| Crystal | Case | Method | Remark | Shortest Cl–La_surf bond distance [angstrom] | Longest Cl–La bond length to the surface [angstrom] | Smallest hydrogen–acceptor separation in hydrogen bonds donated to this atom by oxygen [angstrom] | Height h above the top non-H atom of the adsorbate-free slab [angstrom] |
|---|---|---|---|---|---|---|---|
| hydroxylated hexagonal La₂O₃(0001) surface at a coverage of 10.0 OH nm⁻² | Cl atom (bonded to 2 La of the surface; accepting 3 H bonds from O) of reacted SiMe3Cl (split into C3H9Si (on O) and Cl (on La)), 0.83 nm⁻² coverage | r2SCAN+rVV10 | one of several forms of this termination; the surface is metastable, as it has a lower form; other products may be lower | 3.18 | 3.27 | 2.34 | 0.9 |